Computed values

Within r2SCAN + Boltzmann transport with a constant mean free path, purple plague (AuAl₂) (#225) (r2SCAN structure) (remark: this method missed its lab check) is found to have an ordinary low-field Hall coefficient R_H at 295 K (negative for electrons) of 1.96 ×10⁻¹⁰ m³/C.

orthorhombic NbSrO₃ (r2SCAN structure, axes a < c < b) was studied in r2SCAN + SOC + Boltzmann transport with a constant relaxation time (remark: the same calculation in r2SCAN missed its lab check on Hall coefficients for a constant mean free path), where its initial slope dρ_H/dB of the ordinary Hall resistivity for B ∥ a at 295 K (negative if electron-like) equals -3.04 ×10⁻¹⁰ m³/C, its low-field Hall coefficient R_0 for H ∥ b at T = 295 K equals -3.05 ×10⁻¹⁰ m³/C, its low-field ordinary Hall coefficient R_H at 295 K for B ∥ c equals -3.01 ×10⁻¹⁰ m³/C and its ordinary R_H at 295 K (low-field limit, directional average, negative if electron-like) equals -3.03 ×10⁻¹⁰ m³/C.